Computed values

BaHfAs₂O₈ (P3̄), germanium substituting for arsenic (Ge_As), 1 in 6
functional: DFT-PBEsol
energy of substitution: 0.98 eV

La₂YGaN (P4/mmm), neutral yttrium vacancy (V_Y), 30-atom cell
functional: DFT (r2SCAN)
mean radial shift ⟨Δr⟩ of the defect's first neighbours (negative if inward): 0.221 Å
largest host-atom relaxation distance: 0.521 Å

ScCo4Au (F-43m), neutral Sc-on-Au antisite, 24-atom cell
functional: DFT-PBEsol
electronic density of states near the Fermi level (within about 0.4 eV): 1.220 states/eV per atom
spin polarization near EF: -63.55 %
total spin moment ms of the cell: 20.06 Bohr magnetons
largest local spin magnetic moment μ_spin: 1.384 Bohr magnetons

Zr2PdAl3 (P63/mmc)
functional: PET-OMat-S (machine-learned potential)
ΔEf: -0.70 eV/atom

Sc₃HfCu₂ (P4/mmm)
functional: hybrid DFT (HSE06)
electronic density of states near the Fermi level (within about 0.2 eV): 0.663 states/eV per atom

ZrTa₂MoS₈ (Pmm2), neutral molybdenum on the tantalum site (Mo_Ta) (site 1 of 2), 24-atom cell
functional: r2SCAN+rVV10
mean radial shift ⟨Δr⟩ of the defect's first neighbours (negative if inward): -0.015 Å
largest host-atom relaxation distance: 0.045 Å

Al7P3As4 (R3m), neutral Al vacancy (site 5 of 7), 42-atom cell, from the pure elements
functional: DFT-PBEsol
energy of formation: 4.08 eV

InGeTe₃ (R3̄), free-standing 2D crystal, 1 layer
functional: DFT (LDA)
E_vac − E_CBM: 4.59 eV

CrRh5 (P-62m), (10-10) surface, 4.0 Å film
functional: r2SCAN+rVV10
workfunction: 4.34 eV

K₂Na₂HgAs₂ (R3̄m), (0001) surface plane, 9.4 Å film
functional: HSE03
ionisation energy: 2.31 eV

CaAg2GeF8 (Cmmm), (010) surface, 3.8 Å film
functional: HISS
calculated energy band gap: 5.24 eV

Cs₂Hg₃Sn₂S₈ (P1̄)
functional: MACE-MPA-0 (machine-learned potential)
remark: doubtful: it relaxed to a cell whose proportions differ from the given one's by over 8%
VRH shear modulus G: 4.99 GPa
Hill Young's modulus EH: 12.82 GPa
Poisson's ratio (Voigt–Reuss–Hill average): 0.284
longitudinal sound speed in the polycrystalline material: 1.919 km/s
polycrystalline transverse sound velocity: 1.054 km/s
θD from the mean sound velocity: 108.5 K

TiMo₆ (Fmmm), (100) surface plane, 6.3 Å film
functional: DFT (r2SCAN)
⟨dNN⟩: 2.542 Å
film thickness (nucleus to nucleus): 5.037 Å
minimum interatomic distance: 2.459 Å

KLiCu₂Cl₄ (I222), neutral chlorine vacancy (V_Cl), 32-atom cell
functional: DFT (r2SCAN)
remark: doubtful: the result may have an error that comes from the set-up or the analysis
largest local spin magnetic moment μ_spin: 0.133 Bohr magnetons

MgBi₂ (C2/m), (001) surface plane, 8.6 Å film
functional: hybrid DFT (HSE06)
calculated energy band gap: 0.00 eV

Ni₇B₃ (P6₃mc)
functional: DFT (r2SCAN)
a-axis lattice constant: 6.921 Å
cell length c: 4.311 Å